First-principles data

With DFT-PBEsol, we obtain for MoP2 in Cmc21 (r2SCAN structure, axes a < c < b) a Fermi velocity averaged over the Fermi surface of 4.19 ×10⁵ m/s. With DFT-HSE06, we obtain for In2Sr in P63/mmc (relaxed using the r2SCAN functional) a Fermi velocity averaged over the Fermi surface of 6.11 ×10⁵ m/s. Calculations on Sr3Ag2 in R-3 (r2SCAN structure) with LAK yield a Fermi velocity averaged over the Fermi surface of 3.90 ×10⁵ m/s. Calculations on CaHg2 in P6/mmm (r2SCAN structure) with LAK yield a Fermi velocity averaged over the Fermi surface of 8.79 ×10⁵ m/s. Calculations on Sn2AgLi2 in I41/amd (relaxed using the r2SCAN functional) with r2SCAN + SOC yield a Fermi velocity averaged over the Fermi surface of 8.83 ×10⁵ m/s. Calculations on Ca2Pt2In in C2/c (r2SCAN structure, axes b < c < a) with r2SCAN + SOC yield a Fermi velocity averaged over the Fermi surface of 4.63 ×10⁵ m/s. With DFT-PBEsol, we obtain for RuLaGe3 in I4mm (relaxed using the r2SCAN functional) a Fermi velocity averaged over the Fermi surface of 5.56 ×10⁵ m/s. With DFT-PBEsol, we obtain for LuNiGa2 in Cmcm (r2SCAN structure, axes a < c < b) a Fermi velocity averaged over the Fermi surface of 5.61 ×10⁵ m/s.